crystal	space group	functional	result
Hg4Sb4O5Br6	P21/c	HSE06	calculated E_gap 3.30 eV
Zr6OsBi2	P-62m	linear response in PBEsol	λ_e-ph 1.04
BeAs2O6	C2	r2SCAN	ΔE_f -1.64 eV per atom
NaAlS2	I-4m2	r2SCAN	average volume per atom 20.3 A^3/atom